First-principles data

[r²SCAN+U] KFeGaF6 (C2/c): Curie Weiss temperature = -0.19 K